First-principles data

Crystal & Space group & System & Method & Density of electronic states g(E) within roughly 0.2 eV on either side of the Fermi level [states/eV per atom] & Spin polarization around the Fermi energy [%] & E$_{strain}$ [meV per atom] & Mean in-plane normal stress in the tension-positive convention [GPa] \\
\hline
BaCo$_2$LaO$_6$ & P4/mmm, no. 123 & under biaxial strain of +1% in the (001) plane & DFT-PBEsol & 0.769 & -75.96 & 1.322 & 2.471 \\